Calculated properties

According to hybrid DFT (HSE06), Ba2HfO4 (space group I4/mmm) has a calculated smallest direct band-gap energy Eg,dir of 5.06 eV and a bandgap calculated with spin–orbit coupling (SOC) of 4.84 eV.

At the G0W0 with spin-orbit coupling level, BiZnO3 (space group R3) shows a calculated band-gap energy of 1.54 eV.

According to r²SCAN+U, popovite (Cu5O10As2) has an elastic shear modulus of 40 GPa and an E of 101 GPa.

According to DFT (r2SCAN), the neutral O vacancy in cubic Ni4Cu3LaO12 (space group Im-3) (O-rich) has an E_f of 1.86 eV.

At the DFT (r2SCAN) level, tetragonal Ca2Cs3Br7 (space group I4/mmm) shows a crystallographic density Dx of 3.62 g/cm^3, a formation energy with respect to competing phases of 0 meV per atom and a cohesive energy of 3.52 eV per atom.

At the DFT (r2SCAN) level, Hf2Zr2O (space group P4/mmm) shows a calculated band-gap energy of 0.00 eV.

At the G₀W₀@r²SCAN level, orthorhombic Mg2BaO3 (space group Immm) shows an offset of the lowest direct bandgap above the fundamental bandgap in one-shot GW before excitonic corrections of 0.22 eV.

At the r²SCAN+rVV10 level, triclinic Bi9In6K11 (space group P-1) shows an elastic shear modulus of 12 GPa and an E of 31 GPa.

At the hybrid DFT (HSE06) level, Pr2PbO (space group P4/nmm) (remark: 4f levels left out) shows a calculated band-gap energy of 0.00 eV.

According to DFT (r2SCAN), hexagonal Zr2GeSi (space group P-6m2) (no spin) has a crystallographic density Dx of 5.38 g/cm^3, a cohesive energy of 5.42 eV per atom and a DOS(EF) of 0.246 per eV per atom.

According to hybrid DFT (HSE06), Sr2SmNbO6 (space group P21/c) (remark: 4f levels left out) has a calculated band-gap energy of 4.80 eV.

At the DFT-PBEsol level, orthorhombic Pt24Ca7GeO48 (space group Cmmm) shows a mean atomic volume of 11.8 Å³ per atom.

At the RPA on RPBE's orbitals, for r²SCAN's lowest face level, CrB-type VB (space group Cmcm) shows a surface energy γ (RPA) of 3.63 J m-2.

According to DFT (r2SCAN), monoclinic ScCaO2Cl (space group C2/m) has a magnetic moment per atom of 0.00 μB/atom.

At the DFT (r2SCAN) level, tetragonal Ir2NbTi (space group P4/mmm) shows a mean atomic volume of 15.4 Å³ per atom.

According to DFT (r2SCAN), Mg2TeO5 (space group Cmcm) has a formation energy from the elements of -2.11 eV per atom.

At the DFT (r2SCAN) level, MnFeB2 (space group Amm2) shows a mean atomic volume of 8.3 Å³ per atom.

According to RPBE, a (001)-oriented tetragonal Ru4U2Dy3 surface (space group I4/mmm) (slab: large) has a H adsorption energy (RPBE) of -0.50 eV, a ΔE_CO* (RPBE) of -1.496 eV and a DFT-RPBE adsorption energy of atomic hydrogen minus that of CO of 1.00 eV.

At the hybrid DFT (HSE06) level, monoclinic Ga4CdSb4Se (space group Cm) shows a formation energy from the elements of -0.33 eV per atom.

At the the study of adsorption in BEEF-vdW (on RPBE's structures) level, the (111) surface of Pd6CuTe (space group Fm-3m) (slab: large) shows a σ_BEEF-vdW(ΔE_ads(C)) of 0.34 eV, a BEEF-vdW ensemble spread in ΔE_ads(CH3) of 0.16 eV and a Bayesian error estimate (BEEF-vdW) for the difference in carbon and CH3 adsorption energies of 0.37 eV.

According to DFT (r2SCAN), triclinic KSr2Si3O9H (space group P-1) has a bulk modulus B of 83 GPa.

At the DFT (r2SCAN) level, a (210)-oriented orthorhombic PtY2 surface (space group Pnma) (remark: on (210), C next to Y, H to Pt and Y) shows a ΔE‡_diss from CH4(g) (r²SCAN) of 0.624 eV, a r²SCAN barrier height ΔE‡ for dissociating adsorbed CH4 of 0.87 eV, a TS energy for CH4 bond scission calculated with the r2SCAN meta-GGA of 0.62 eV and a r2SCAN dissociative adsorption energy of CH4 (adjacent fragments) of -0.44 eV.

According to DFT (r2SCAN), Hf5Zr5Ga6 (space group Amm2) has a crystallographic density Dx of 9.18 g/cm^3, a formation energy with respect to competing phases of 0 meV per atom, a cohesive energy of 5.39 eV per atom and a DOS(EF) of 0.71 per eV per atom.

According to DFT (r2SCAN), the (010) surface of HfTi3N4 (space group Cmmm) has a surface energy σ of 1.53 J m-2.

At the r²SCAN+rVV10 level, triclinic AlSO4F (space group P-1) shows a crystallographic density Dx of 3.17 g/cm^3, a formation energy with respect to competing phases of -10 meV per atom and a cohesive energy of 5.13 eV per atom.

At the r²SCAN+rVV10 level, a (011)-oriented monoclinic Ba2GeTe2Se2 surface (space group P21/m) shows a surface energy σ of 0.38 J m-2.

According to r²SCAN+rVV10, orthorhombic TiIn20Au3Se32 (space group Fmm2) has a bulk modulus B of 31 GPa.

According to DFT (r2SCAN), tetragonal La2Si (space group I4/mmm) has a maximum local magnetic moment of 0.11 μ_B, a μ0M of 0.00 T, a magnitude of the spin polarization at the Fermi level of 0.00 % and an energy change from FM to the most stable non-FM ordering of -16.9 meV per magnetic atom.

According to hybrid DFT (HSE06), tetragonal SnAg2BaS4 (space group I-42m) has a formation energy from the elements of -0.89 eV per atom.

At the DFT-PBEsol level, orthorhombic Ni2CoTi (space group Amm2) shows a mean atomic volume of 11.2 Å³ per atom.

At the DFT (r2SCAN) level, tetragonal MnNdSi (space group P4/nmm) shows an elastic shear modulus of 53 GPa and an E of 129 GPa.

At the r²SCAN+U level, cubic Nb8Co7ZnSr16O48 (space group Fm-3m) shows a magnetic moment per atom of 0.01 μB/atom.